m-zirconia, fluorine–hydrogen defect pair (Fᵢ–Hᵢ), charge -1, spin 1/2, about C1 symmetry, nucleus: Zr with 7 O at 2.11 to 2.30 Å and 1 H at 2.43 Å, with the most spin | HSE06 hybrid DFT (remark: hardly checked against measurements for such a metal; this charge is never the stable one; much of the isotropic part may be the PAW potential's error; the isotropic part is numerically unsure by about 3 MHz; the orbital term is left out, and may be large; the isotropic part lacks core polarization) | ⁹¹Zr isotropic hyperfine coupling constant 64.3 MHz